First-principles data

Within r²SCAN, Al7 Ga12 Zn1 (space group R-3) is found to have an interband ε2 (3 eV) of 6.9 and an interband ε2 (5 eV) of 1.5.
Within r²SCAN, Si1 Y2 Zn3 (space group Pmc2_1) is found to have an interband ε2 (0.5 eV) of 38, an interband ε2 (0.75 eV) of 48, an interband ε2 (1 eV) of 30, an interband ε2 (1.25 eV) of 36, an interband ε2 (1.5 eV) of 28 and an interband ε2 (2 eV) of 20.
Within r²SCAN, Al3 Ge2 Pt1 Sc3 (space group P-62m) is found to have an interband ε2 (3 eV) of 14 and an interband ε2 (5 eV) of 9.6.
Au1 Ca2 Ge4 Zn3 (space group P-4m2) was studied in r²SCAN, where its interband ε2 (3 eV) equals 18 and its interband ε2 (5 eV) equals 7.0.